Compound; Method; Remark; Harmonic (Allen-Feldman) thermal conductivity at 100 K [W/m-K]; Harmonic (Allen-Feldman) thermal conductivity at 150 K [W/m-K]; Harmonic (Allen-Feldman) thermal conductivity at 200 K [W/m-K]; Harmonic (Allen-Feldman) thermal conductivity at 250 K [W/m-K]; Harmonic (Allen-Feldman) thermal conductivity at 400 K [W/m-K]; Harmonic (Allen-Feldman) thermal conductivity at 500 K [W/m-K]
amorphous As36Se36Ga28; r2SCAN+rVV10; "a learned potential made the glass; this method failed its lab check; its conductivities tend to be low"; 0.187; 0.204; 0.211; 0.215; 0.219; 0.220